[rev-vdW-DF2] Si-terminated IrSi(011) (axes b < a < c) with 7.6 Si per nm² preadsorbed plus adsorbed atomic Cl, 1.57 nm² cell (remark: this method missed its lab check on clean surfaces; the surface itself rearranges): adsorption energy ΔE_ads (exothermic negative) = -3.64 eV, ΔE_ads relative to the clean surface (positive = weaker adsorption) = 0.00 eV
[PW6B95-D3(BJ)//ωB97X-D3(BJ)] the gas-phase reaction Hf(CH3)2Cp2 + SiCl(OSiH3)3 → Hf(CH3)2CpCl + Si(OSiH3)3(cyclo[CHCHCHCHCH]), second reactant: a molecular model of a chloride; surface modeled: silica (remark: not checked against measurements): reaction enthalpy ΔH_r (298 K) = 61.6 kJ mol⁻¹
[r2SCAN-D4/SMD//B3LYP-D4] the aqueous cleavage of the Si-H bond of Si(SiH3)(OH)2-H (a cluster model of silicon) by water (helped by NH3), 3 further explicit waters, etchant at 1 mol/L, associative path (remark: this method missed its lab check; the change with temperature is unreliable): log10 of the pseudo-first-order Eyring rate constant per bond in s⁻¹ at 80 °C and 1 mol/L etchant = 4.6
[DFT-HSE06] B1 PbS, P interstitial (P_i), with the pure elements as reservoirs (remark: a lower state may be missing; not checked against measurements): defect formation energy with E_F halfway between the VBM and CBM = 2.49 eV, stable charge state q at midgap E_F = 3 e, E_form at the VBM (q = +3) = 1.29 eV, E_form at the VBM (q = -1) = 3.04 eV
[r2SCAN+rVV10] bixbyite-structure In2O3(111) surface hydroxylated with 3.4 bridge-bonded OH per nm², reaction OH* + HCOOH → O2CH* + H2O (surface group's replacement), 1.78 nm² cell (remark: the product isn't quite the equation's): new In-O bond length in the product = 2.22 Å
[DFT-HSE06] Hf0.5Zr0.5O2:(Ba,Ta) in the polar Pca2₁ phase, on 3.12% and 6.25% of cation sites respectively, stress-free, one quasi-random Zr15Hf14Ta2BaO64 cell, single domain, axis 1 the long one and 3 along the polarization as counted from fluorite (remark: not checked against measurements): piezoelectric modulus d33 = -1.8 pm/V, piezoelectric modulus d31 = -6.1 pm/V, piezoelectric modulus d32 = -1.7 pm/V, piezoelectric modulus d15 = -3.7 pm/V, piezoelectric modulus d24 = 8.1 pm/V, film piezoelectric modulus d33,f under substrate clamping, along c = -3.88 pm/V
[r2SCAN ΔSCF] amorphous indium gallium oxide with an atomic In:Ga ratio of 3:1, O atom (of a hydroxyl; neighbours In at 2.16 Å (which has 5 O), In at 2.36 Å (7 O), In at 2.47 Å (6 O); H at 0.979 Å; 0.98 Å from the defect) at interstitial H (charge +1; as a hydroxyl; nearest metals In at 2.7 Å, In at 2.7 Å, In at 2.8 Å, In at 2.9 Å and In at 3.0 Å) (remark: a learned potential made the glass; includes a lasting rearrangement of the glass; without the cell's charged background, about 0.2 eV higher per unit of positive charge): ΔBE(O 1s) relative to the O mean in the defect-free film = 1.33 eV
[DFT-HSE06] monoclinic ZrO2 in P21/c, Hf on Zr's site next to interstitial O, charge +1, spin 1/2, about C1 symmetry, nucleus: Zr with 7 O at 2.07 to 2.27 Å, 3.23 Å from the atom with the most spin (remark: this charge is never the stable one; the isotropic part lacks core polarization): ⁹¹Zr anisotropic hyperfine coupling constant b (A∥ = a + 2b) = -0.36 MHz
[r2SCAN+rVV10] CdF2(111), ligand transfer F* + AlCl(CH3)2 → Cl* + AlF(CH3)2, which hands Cl to a top Cd atom (originally bonded to 7 F), 1.50 nm² cell: d(Cl–Cd) of the new bond in the product = 2.67 Å
[DFT-HSE06] HfZrO4 (hafnium zirconium oxide) in Pc, No. 7, Si incorporated on the Hf sublattice (SiHf), net spin 1 μB at charge -1 and 0 μB at charge -2 (remark: the host also self-traps holes; such energies were too low in their lab check): photon energy of vertical emission on hole capture at charge -2, if radiative = 3.62 eV
[r2SCAN+rVV10//rev-vdW-DF2] reaction RhCp(CO)2* → Rh(CO)2* + (Cp)* on Rh(211) precovered with 7.3 CO per nm², 1.78 nm² cell (remark: the same calculation in rev-vdW-DF2 missed its lab check on clean surfaces' barriers; the barrier may be too high, as the path starts above the reactants' lowest state; the slab's lower magnetic state isn't used): activation energy (E_a) relative to the adsorbed reactant state = 0.76 eV, saddle-point energy with respect to the gaseous reactant = -3.35 eV
[PBEsol (partly with r2SCAN force constants) + T-matrix and Boltzmann transport] m-HfO2, P incorporated on the O sublattice (PO), threefold O site, charge -1, P relaxed off the site, no free-carrier scattering, 1e20 defects/cm³, averaged over directions (remark: the same calculation in r2SCAN missed its lab check on dopants that give free carriers; the defect's scattering is probably a little low; the host's anharmonic force constants fit less well than usual): κ_L (300 K, boundary MFP 20 nm) = 4.45 W/(m·K), κ_L (300 K, boundary MFP 100 nm) = 6.54 W/(m·K), κ_L (300 K, boundary MFP 1000 nm) = 8.95 W/(m·K)
[HSE06 band edges on the r2SCAN+rVV10 line-up] (001)-oriented polar orthorhombic Hf0.5Zr0.5O2 (space group Pca2_1) between short-circuited oxygen-terminated RuO2(100) electrodes, 8 cation planes thick, ordered alloy, rutile RuO2 strained to fit the film, abrupt single-domain model, polarization counted from cubic fluorite, with 1/2 O removed and 1/2 F added for each outermost cation at its top interface, polarized toward the top interface (remark: this method missed its lab check; an electrode reconstructed): electron Schottky barrier height with polarization pointing away from the interface = 4.03 eV, electron injection barrier at the electrode to which the polarization points = 2.62 eV, hole Schottky barrier height with polarization pointing away from the interface = 1.72 eV, hole injection barrier at the electrode to which the polarization points = 3.13 eV
[r2SCAN+rVV10] H/Si(100)-(2×1) with one H at each end of every dimer, reaction Si-H* + Zr(MeCp)2Me(OMe) → Si-Zr(MeCp)2(OMe)* + CH4 (ligand exchange on a hydrogen-ended surface), 1.18 nm² cell (remark: crowded by its periodic images): ΔE_ZPE for the forward barrier from the adsorbed state = -0.03 eV, zero-point correction to E_TS − E(separated reactants) = -0.03 eV
[DFT-r2SCAN] amorphous indium zinc oxide with an atomic In:Zn ratio of 5:1, In atom (bonded to 6 O at 2.07 to 2.38 Å), defect-free, quenched sample 4 (remark: such values missed their lab check, which had only other elements; a learned potential made the glass): ¹¹⁵In C_Q = 190 MHz, asymmetry η_Q of the quadrupole coupling tensor = 0.57
[optB88-vdW on rev-vdW-DF2 geometries] clean rhenium (0001) surface, ordered monolayer of the carboxylic acid C19H38O2 (R-COOH → RCOO* + ½ H2, R = octadecyl), 4.36 molecules per nm², 2 per cell (remark: not checked against measurements): energy change per molecule on reaction of the gas with the uncoated surface (negative if energy is released) = -3.59 eV
[r2SCAN with HSE06 band edges] InAl3P4 (indium aluminum phosphide) in P-43m, No. 215, Zr incorporated on the Al sublattice (ZrAl), an ordered alloy, in the growth that favours it most, with chemical potentials relative to the elements of -2.37 eV for Zr and -0.74 eV for Al (remark: not checked against measurements): E_form at the VBM (q = +1) = 0.89 eV, E_form at the VBM (q = -1) = 5.07 eV, defect formation energy with E_F halfway between the VBM and CBM = 2.09 eV
[r2SCAN+rVV10] Pb-substituted perovskite SrTiO3 (4 Pb on Sr sites per 8 formula units), one quasi-random cell, stress-free, space group P42mc (remark: not checked against measurements): O character of the VBM = 0.65, Pb character of the VBM = 0.32, normalised weight w_Ti at the conduction band edge = 0.96
[rev-vdW-DF2] NH2/NH-terminated β-Si3N4(0001) (6.0 NH2 nm⁻², 6.0 NH nm⁻²), band of the bend of CH bonded to two C (the 6th highest in wavenumber of 9 such; one mode per cell) at the reacting site after the step N-H* + SiPh(OMe)3 → N-SiPh(OMe)2* + MeOH, 1.5 nm² cell (remark: such values missed their lab check in r2SCAN+rVV10; the product may have lower forms): harmonic frequency = 900 1/cm
[transition-state theory with Eckart tunneling on CCSD(T)//ωB97X-D3(BJ)] the gas-phase abstraction B(CH3)3 + CF3 → B(CH2)(CH3)2 + CHF3 (remark: this method's rates of abstraction were about tenfold off measurements): log₁₀[k_∞(100 °C)/(cm³ molec⁻¹ s⁻¹)] = -17.5, log₁₀[k_∞(200 °C)/(cm³ molec⁻¹ s⁻¹)] = -16.8, log₁₀[k_∞(300 °C)/(cm³ molec⁻¹ s⁻¹)] = -16.3, log₁₀[k_∞(400 °C)/(cm³ molec⁻¹ s⁻¹)] = -15.9
[DFT-r2SCAN] amorphous In-Ga-Zn oxide (In:Ga:Zn = 2:1:2), O atom (of a hydroxyl; neighbours Zn at 2.00 Å (which has 4 O), Zn at 2.05 Å (4 O), Zn at 2.06 Å (4 O); H at 0.980 Å; 0.98 Å from the defect) at interstitial H (charge -1; as a hydroxyl; nearest metals Zn at 2.3 Å, Zn at 2.4 Å, In at 2.4 Å, Zn at 2.5 Å and Ga at 3.3 Å) (remark: such values missed their lab check; a learned potential made the glass; it may ionize in a larger cell; metals trap two of the electrons, and in HSE06 such forms are almost never as stable as charge +1): nuclear quadrupole coupling constant C_Q of ¹⁷O = -5.30 MHz, asymmetry η_Q of the quadrupole coupling tensor = 0.29
[HSE06 on r2SCAN geometries] Be-doped GaAlAs2 (P-4m2, 6.25% of Al sites substituted, 6.8×10²⁰ cm⁻³), ordered alloy, periodic array of neutral dopants, at the undoped r2SCAN lattice, no spin-orbit coupling (remark: not checked against measurements): CBM-referenced Gamma-valley energy of the dopant-free host = 0.051 eV, change in Γ-valley energy upon doping, measured from the conduction band edge = 0.006 eV, energy of the conduction valley at 0.94 along Γ→M above the CBM, undoped host = 0.254 eV, change on doping in the energy of the conduction valley at 0.94 of the way from Γ to M relative to the band edge = 0.014 eV
[r2SCAN with a full core hole] amorphous In-Ga-Zn oxide (In:Ga:Zn = 3:2:1), O atom (neighbours Ga at 1.85 Å (which has 5 O), In at 2.16 Å (6 O), In at 2.23 Å (6 O)), defect-free, quenched sample 3, 1 eV broadening, energy scale calibrated to ZnO's measured peak (remark: such values missed their lab check; a learned potential made the glass): O K-edge XANES onset energy at σ = 0.25 Mb = 531.52 eV, O K-edge XAS intensity-weighted average energy (IWAE, 528–548 eV) = 538.37 eV, 1st peak energy in O K-XANES (of 5 peaks) = 532.7 eV, photon energy of O K-edge absorption peak 2 of 5 = 534.6 eV, O K-edge absorption peak energy (3rd of 5 peaks) = 536.6 eV, energy position of peak 4 of 5 in the O K-edge X-ray absorption near-edge structure = 539.6 eV
[r2SCAN ΔSCF on HSE06 geometries] amorphous Al2O3 on amorphous In3GaZn2O8, O atom (bonded to 2 Al at 1.70 to 1.72 Å with an angle of 145°; 2.6 Å from the defect's centre; 1.8 Å into the amorphous Al2O3 from the interface) at an O vacancy (charge 0; 0.6 Å into the amorphous In3GaZn2O8 from the interface) in a stack (remark: atoms' shifts narrowly missed their lab check; one small model of the interface): O 1s binding energy shift relative to the average inside the defect-free amorphous Al2O3 = -1.11 eV
[binary-encounter-Bethe (BEB) theory on G0W0 levels//ωB97X-D3(BJ)] gaseous SiFCl, name: chlorofluorosilylene (remark: not checked against measurements): electron-impact total ionization cross section (TICS) at 100 eV = 7.21 Å², electron-impact total ionization cross section (TICS) at 200 eV = 5.76 Å², electron-impact total ionization cross section (TICS) at 500 eV = 3.41 Å², electron-impact total ionization cross section (TICS) at 1000 eV = 2.07 Å²
[LAK ΔSCF on r2SCAN geometries] TiN(111)/o-Hf0.5Zr0.5O2/TiN(111) capacitor, O atom (bonded to 1 Zr at 2.02 Å and 3 Ti at 2.07 to 2.12 Å; 2.9 Å from the defect's centre; 1.1 Å outside the electrode's outer plane that the polarization points towards) at Cl on O's site (1.6 Å into the orthorhombic Hf0.5Zr0.5O2 from the electrode's outer plane that the polarization points towards) in a stack (remark: atoms' shifts narrowly missed their lab check; one small model of the interface; includes a wider rearrangement of the stack; atoms move off their sites; the stack's own moments are left out; the shift's zero is unsure by a few tenths of an eV): ΔE_B(O 1s) relative to the mean defect-free o-Hf0.5Zr0.5O2 line at 3–5.5 Å from the metal = -0.21 eV
[ωB97X-D3(BJ)] exit-channel complex of the gas-phase BH2CH3 + SiH4 → BH3 + SiH3CH3 ligand exchange, singlet: ΔS(298 K, 1 bar) relative to separated reactants = -133.7 J/(mol K), d(B–Si) of the additional bond between the reactants = 2.19 Å, B–Si Mayer BO (additional inter-reactant bond) = 0.35, d(B–H) of the additional bond between the reactants = 1.29 Å, B–H Mayer BO (additional inter-reactant bond) = 0.44, net Hirshfeld charge on the first reactant moiety = -0.21 e
[PBEsol on HSE06 geometries] rutile SnO2 in P42/mnm, No. 136, Os incorporated on the Sn sublattice (OsSn), charge +1, spin 3/2, about D2h symmetry, nucleus: Os with 6 O at 1.96 to 1.98 Å, part of the defect and with the most spin (remark: transition-metal guests' couplings missed their lab check; the orbital term is left out, and may be large; the isotropic part lacks core polarization): axial part b of the ¹⁸⁹Os hyperfine interaction (A∥ = a_iso + 2b) = 3.07 MHz
[RPBE//rev-vdW-DF2] Al(N(CH3)2)Br2 adsorbed on the aluminum-terminated (110) face of D0₂₃-type ZrAl3 (remark: the same calculation in rev-vdW-DF2 missed its lab check on binding energies): Gibbs adsorption energy within the harmonic approximation at 200 °C and 10 Pa = -0.07 eV, Gibbs adsorption energy within the harmonic approximation at 300 °C and 10 Pa = 0.22 eV, Gibbs adsorption energy within the harmonic approximation at 400 °C and 10 Pa = 0.51 eV
[HSE06 on r2SCAN geometries] amorphous In-Ga-Zn oxide (In:Ga:Zn = 5:1:6), Zn atom (neighbours O at 1.90, 1.95, 1.99 and 2.09 Å; nearest metal Zn at 2.89 Å; 2.65 Å from the defect) at interstitial H (charge +1; as a hydroxyl; nearest metals Zn at 2.5 Å, Zn at 2.5 Å, Zn at 2.5 Å, Zn at 2.6 Å and Zn at 2.8 Å) (remark: such values missed their lab check; a learned potential made the glass; includes a lasting rearrangement of the glass): ⁶⁷Zn quadrupolar coupling constant C_Q = 22.9 MHz, asymmetry η_Q of the quadrupole coupling tensor = 0.64
[ωB97X-D3(BJ)] an intermediate of the gas-phase protolysis IrCl(CO)3 + CH3CH(CH3)OH → Ir(CH3CH(CH3)O)(CO)3 + HCl, singlet, whose only reacting bonds are the old H-O and the new Ir-O, off the path: Ir-Cl bond length (bond that breaks during the reaction) = 3.58 Å, MBO(Ir–Cl) for the bond broken during the reaction = 0.03, H-O bond length (bond that breaks during the reaction) = 1.03 Å, MBO(H–O) for the bond broken during the reaction = 0.73, Ir–O distance (bond formed in the reaction) = 2.08 Å, Mayer bond order of the Ir–O bond formed in the reaction = 0.43
[DFT-PBEsol] CuBe in Pm-3m, in shear on (110) along [001], other stresses relaxed (remark: past the first instability in r2SCAN): shear stress (true) at 14% applied shear strain = 15.0 GPa, shear stress (true) at 17.5% applied shear strain = 17.0 GPa, shear stress (true) at 21% applied shear strain = 17.9 GPa, shear stress (true) at 24.5% applied shear strain = 18.0 GPa, shear stress (true) at 28% applied shear strain = 17.5 GPa